Calculated properties

- Ti2RuFeO6 (R3), at 4.5 GPa: DFT (PBEsol) relative change in volume ΔV/V0 -1.712 %
- ilmenite-type MgGeO3 (R-3), at 3 GPa: DFT (PBEsol) relative change in volume ΔV/V0 -1.630 %
- BaCaW2O8 (I-4), at 10 GPa: DFT (r2SCAN) relative change in volume ΔV/V0 -10.43 %
- Sr3Mo2O9 (R-3c), at 3 GPa: DFT (LDA) relative change in volume ΔV/V0 -2.722 %
- Ga3PSb2 (P3m1), at 3 GPa: DFT (PBE) relative change in volume ΔV/V0 -5.070 %
- BaPbZr2O6 (P4/mmm), at 9 GPa: DFT (PBEsol) relative change in volume ΔV/V0 -4.748 %
- Ni3CuIn2 (P-6m2), at 12 GPa: DFT (PBEsol) relative change in volume ΔV/V0 -6.600 %
- MoSSe (P-6m2), at 2 GPa: PBE+D3(BJ) relative change in volume ΔV/V0 -3.352 %